Compound	Space group	Functional	N 2p electron count per atom (filled states)	Normalized first moment of the occupied N 2p projected density of states about the VBM [eV]	F 2p electron count per atom (filled states)	Normalized first moment of the occupied F 2p projected density of states about the VBM [eV]
monoclinic C18H16FNO2	P21, monoclinic	r2SCAN+rVV10	3.9	-7.15	5.2	-5.97